| compound | case | method | remark | avg. NN bond length at the Cd atom [Å] | Cd off-centering distance [Å] | mean NN distance dNN of the replaced atom (undoped host) [Å] |
|---|---|---|---|---|---|---|
| Cd-substituted BAs (F-43m, 1.56% Cd occupancy on the B site, 5.7×10²⁰ cm⁻³) | neutral dopants in a periodic supercell, lattice constants fixed at the undoped r2SCAN values, -43m site symmetry | r2SCAN | not checked against measurements | 2.387 | 0.00 | 2.072 |